With r2SCAN + Kubo-Greenwood on PBEsol geometries, we obtain for Cu randomly substituted for Ru in Ru in P63/mmc, no. 194 (mean over directions with stationary atoms, 6.2 defects for every 100 sites of the host lattice) a residual resistivity ρ_0 of 26.4 μΩ-cm and a ratio of residual resistivity ρ_0 to defect content of 4.2 μΩ cm per % of sites.